r²SCAN with HSE06's shift predicts that amorphous Zr20.5Nb11O68.5 (remark: a learned potential made the glass) has a calculated Tauc gap of 4.44 eV and a refractive index at 633 nm of 2.168.

r²SCAN with HSE06's shift predicts that amorphous La14.6Zr14.6Hf7.3O59N4.4 (remark: a learned potential made the glass) has a calculated Tauc gap of 4.08 eV and a refractive index at 633 nm of 2.155.

r²SCAN with HSE06's shift predicts that amorphous Al20.3K11Si7.1Sr5.7O55.8 (remark: a learned potential made the glass) has a calculated Tauc gap of 5.25 eV and a refractive index at 633 nm of 1.586.

r²SCAN with HSE06's shift gives amorphous Si29.5Al10.9O28N31.6 (remark: a learned potential made the glass) a calculated Tauc gap of 5.16 eV and a refractive index at 633 nm of 1.819.

r²SCAN with HSE06's shift predicts that amorphous Nb15.6Ta10.7Hf2.6O71.1 (remark: a learned potential made the glass) has a calculated Tauc gap of 4.25 eV and a refractive index at 633 nm of 2.130.

r²SCAN with HSE06's shift gives amorphous GeAsSe (atomic ratio Ge:As:Se = 28:25:47) (remark: a learned potential made the glass; this method failed a lab check: Tauc gap, between like materials) a calculated Tauc gap of 1.23 eV.

r²SCAN with HSE06's shift gives amorphous Hf28.7Al4.5La4.1O47.7N15.1 (remark: a learned potential made the glass) a calculated Tauc gap of 3.94 eV and a refractive index at 633 nm of 2.232.

r²SCAN with HSE06's shift predicts that amorphous Hf26.2Mg8.4Sc1.8O63.6 (remark: a learned potential made the glass) has a calculated Tauc gap of 5.50 eV and a refractive index at 633 nm of 2.027.